| Crystal | Space group | Case | Method | Result |
|---|---|---|---|---|
| Fe$_{11}$Si$_5$ | Pm-3m | substitutional Pb impurity at the Fe site (next to 8 Fe), substitution level 1/22 | AM05 | DOS near E$_F$ (about ±0.4 eV) 0.783 states/eV per atom; spin polarization around the Fermi energy 23.89 %; M$_{tot}$ per cell 20.68 μ_B; highest spin magnetic moment among all atomic sites 2.614 μ_B |
| Sr$_4$Mg$_3$ | Cmmm | substitutional In impurity at the Mg site, substitution level 1/12 | r2SCAN meta-GGA | a 6.665 Å; b lattice parameter 11.66 Å; unit-cell edge length c 7.122 Å; average distance from the dopant site to its 12 nearest neighbors 3.670 Å; per-atom volume change ΔV/V$_0$ -1.081 % |
| Mg$_6$La$_2$Ge$_3$(10-10) | P-62m | 7.1 Å thick layer | DFT (PBEsol) | surface energy 1.0 J m-2 |
| CsRbAgP | Ama2 | - | r2SCAN meta-GGA | ΔE$_f$ -0.4 eV/atom |